Simulation summary

formula  symmetry  case  functional  remark  result
Ta4NbC5  I4/m  -  DFT-r2SCAN  -  cell length a 7.059 Å; c 4.470 Å; density 13.07 g/cm^3; nearest-neighbor distance averaged over all atoms 2.223 Å; min. internuclear distance 2.220 Å
RuNi₂Cu₂  #166  (10-11) face, t_film = 6.6 Å  DFT-HSE06  -  calculated bandgap energy 0.00 eV
YCu₄Zn₂  #139  (100) face, t_film = 15.9 Å  r2SCAN+SOC  doubtful: it includes the strain energy of another functional's geometry  surface formation energy 1.54 J/m²
NbV₃O₁₀  #1  -  PET-OMAD-S (machine-learned potential)  -  arithmetic mean of the Voigt and Reuss shear moduli 39.11 GPa; aggregate Young's modulus Y (VRH) 101.5 GPa; Γ-point frequency of the computational cell's topmost phonon branch 1034 cm⁻¹; Poisson's ratio from the Hill-averaged bulk and shear moduli 0.298; longitudinal sound speed in the polycrystalline material 5.953 km/s; vt (polycrystal) 3.195 km/s